First-principles data

amorphous InGaZnO4 (cooled at 270 K/ps), Ga atom (bonded to 4 O; 3.30 Å from the defect) at an O vacancy holding two H (charge +2; as one H on metal and a hydroxyl; the missing O was bonded to 1 In, 1 Ga and 2 Zn; nearest metals Ga at 1.8 Å, In at 2.1 Å, Zn at 2.4 Å, Zn at 2.5 Å and In at 3.5 Å) | HSE06 on r2SCAN geometries (remark: such values missed their lab check; a learned potential made the glass; the sign means little, as η is near 1) | ⁷¹Ga quadrupole coupling constant (C_Q): -7.1 MHz